## ScPd6As [P4/mmm]
r²SCAN results
400–700 nm absorption cross section per volume of a sphere in water in the small-particle limit: 11 μm²/μm³
700–1350 nm absorption cross section per volume of a sphere in water in the small-particle limit: 4.5 μm²/μm³

## CsCdCrCl6 [P312]
r²SCAN+U+rVV10 results
net magnetization: 0.00 Bohr magnetons per atom

## monoclinic CaAu2(SO4)4 [C2/m]
r²SCAN results
number of electrons in occupied 5d states per Au atom: 8.9
band center ε_5d − E_VBM of occupied Au states: -3.41 eV
number of electrons in occupied 3p states per S atom: 1.2
band center ε_3p − E_VBM of occupied S states: -6.20 eV
number of electrons in occupied 2p states per O atom: 4.8
band center ε_2p − E_VBM of occupied O states: -3.11 eV

## VCo2Zn [P4/mmm]
r²SCAN results
ΔEf: -0.11 eV per atom

## orthorhombic Ba3CrO6 [Cmc21]
r²SCAN results
mh* along c: 1.1 m_0

## cubic TaCu3Po4 [P-43m]
r²SCAN+rVV10 results
⟨q_Bader⟩(Ta): 1.25 e
⟨q_Bader⟩(Cu): 0.03 e
⟨q_Bader⟩(Po): -0.33 e

## tetragonal Rh6IrAl [P4/mmm]
r²SCAN results
Re(ε) at 633 nm: -30
imaginary dielectric function ε2(633 nm): 38

## orthorhombic Sr5Ta5O17 [Pnnm]
r²SCAN results
g(EF): 0.088 per eV per atom